Simulation summary

Crystal; Space group; Case; lab value; Functional; Remark; ΔE_f [eV atom⁻¹]
YAuPb; F-43m; -; -; PBEsol; -; -0.74
PdTaNbS6; Cm; -; -; PBE; doubtful: it includes the strain energy of another functional's geometry; -0.85
Hf3AlC; Cmcm; -; -; PET-OMAD-S (machine-learned potential); -; -0.64
MgTaVO6; Amm2; -; -; r2SCAN; -; -2.74
Al4SbPAs2; Pm; -; -; WC; doubtful: it includes the strain energy of another functional's geometry; -0.37
Ga2Li3; R-3m; -; -; r²SCAN+D3(BJ); doubtful: it includes the strain energy of another functional's geometry; -0.37
Ti2TaNbSi8; C222; -; -; PBE; doubtful: it includes the strain energy of another functional's geometry; -0.53
Al5InP5As; R3; -; -; PET-OMAD-S (machine-learned potential); -; -0.48
Al6NbTi; Cmmm; -; -; LDA; -; -0.43
Ga3PAs2; Imm2; -; -; PBE; doubtful: it includes the strain energy of another functional's geometry; -0.35
AlZnSrSi2; P3m1; -; -; SevenNet-l3i5 (machine-learned potential); -; -0.24
GaSc2In3Cu6O12; P-31m; -; -; PBE; doubtful: it includes the strain energy of another functional's geometry; -1.53
TiHfSe2Te2; P2/m; -; -; LDA; doubtful: it includes the strain energy of another functional's geometry; -0.99
Co2SiGe; P21; -; -; PBE; -; -0.37
Ge2BiSbTe5; Cm; -; -; PBEsol; -; -0.08
InGaPSb; P3m1; -; -; PBE; -; -0.07
SrEuSi3Ge; Imm2; -; -; PBEsol; -; -0.52
wurtzite ZnO; -; -; formation enthalpy -348 kJ/mol, or -1.803 eV/atom (zincite, 298 K); PBE; doubtful: it includes the strain energy of another functional's geometry; -1.41
NbTaLiNaO6; C2; -; -; RPBE; doubtful: it includes the strain energy of another functional's geometry; -2.47
Zr2LaKO6; I-42m; -; -; MS2; -; -3.38
ReTaS4; Pm; two-dimensional structure, 1-layer-thick film; -; PET-OMat-S+D3(BJ) (machine-learned potential); -; -0.88
Ge2Se3S; P1; -; -; PBE; -; -0.28
Zn5CdS5O; P3m1; -; -; SevenNet-0 (machine-learned potential); -; -0.80
Y3CdGaS7; P63; -; -; LDA; -; -1.71